First-principles data

formula, space group, case, method, log₁₀ D_tr of O (or upper bound) at 1200 K for a vacancy fraction of 2% on its sublattice (universal-potential MD) [cm²/s], log σ_ion (or upper bound) for O from uMLIP MD at T = 1200 K and 2% O-site vacancy concentration [S/cm], activation energy for O diffusion with 2% O vacancies from MD with a universal potential [eV]
Tm3Bi13O24, "R3, No. 146", "element: O, temperature: 1200, vacancies: 2", "PET-OMat, by classical dynamics", -5.11, 0.29, 0.51